transition-state theory on rev-vdW-DF2//r²SCAN+rVV10 gives the reaction H* + H* → H2(g) (recombinative desorption) at the two atoms of one dimer (Ge-H and Ge-H) on H-covered Si(001)-2×1, with its top layer of Ge (2.36 nm² cell) (remark: r2SCAN+rVV10 missed its lab check on barriers) a log10 of the rate constant of crossing the barrier in s⁻¹ (400 °C) of -1.1, a log10 of the rate constant of crossing the barrier in s⁻¹ (600 °C) of 2.3, a log10 of the rate constant of crossing the barrier in s⁻¹ (800 °C) of 4.5 and a log10 of the rate constant of crossing the barrier in s⁻¹ (1000 °C) of 5.9.
transition-state theory on rev-vdW-DF2//r²SCAN+rVV10 gives the reaction Si2H5* → SiH(SiH3)* + H* (decomposition of an adsorbed fragment; the group's H moves to a surface Si atom that is two bonds from its site, and its Si atom bonds to a surface Si atom that is two bonds from its site) at the two atoms of one dimer (Si-Si2H5 and Si-H) on Si(001) 2×1 surface without co-adsorbates (2.36 nm² cell) (remark: r2SCAN+rVV10 missed its lab check on barriers; a bare dimer is flat rather than buckled in some state; a lower path may exist; other bonds change too) a log10 of the rate constant of crossing the barrier in s⁻¹ (400 °C) of 4.8, a log10 of the rate constant of crossing the barrier in s⁻¹ (600 °C) of 7.0, a log10 of the rate constant of crossing the barrier in s⁻¹ (800 °C) of 8.3 and a log10 of the rate constant of crossing the barrier in s⁻¹ (1000 °C) of 9.2.
transition-state theory on HSE06-D3(BJ)//r²SCAN+rVV10 predicts that the reaction OH* + EtSH → SEt* + H2O (surface group's replacement) on non-crystalline SiO2 with 4.1 surface OH per nm² (1.45 nm² cell) (remark: not checked against measurements; one patch of a glass that a learned potential made) has a log10 of the rate constant of crossing the barrier in s⁻¹ (from the adsorbed state, 300 °C) of -4.7 and a log10 of the rate constant of crossing the barrier in s⁻¹ (from the adsorbed state, 400 °C) of -2.3.